the gas-phase dissociative ionization e⁻ + SiF3(OtBu) → SiF2(OtBu)⁺ + F + 2 e⁻ / B2GP-PLYP-D3(BJ)//ωB97X-D3(BJ) (remark: not checked against measurements) / thermodynamic threshold energy at 0 K 14.37 eV